Calculated properties

| Compound | Symmetry | Functional | Mean interatomic distance between copper and its 6 nearest neighbouring atoms [angstrom] | Mean interatomic distance between gold and its 6 nearest neighbouring atoms [angstrom] |
|---|---|---|---|---|
| AuCu₃Sb₈ | C2/m, No. 12 | DFT-r2SCAN | 2.660 | 2.769 |